r²SCAN predicts that an Er substitutional on Hf (Er_Hf) in monoclinic hafnium oxide [P2₁/c, No. 14] has a unpaired electrons outside 4f shells (charge +1) of 0.0, a unpaired electrons outside 4f shells (charge 0) of 1 and a unpaired electrons outside 4f shells (charge -1) of 0.0.
r²SCAN predicts that an Er substitutional on Zr (Er_Zr) in zircon-type ZrSiO₄ has a unpaired electrons outside 4f shells (charge 0) of 1 and a unpaired electrons outside 4f shells (charge -1) of 0.0.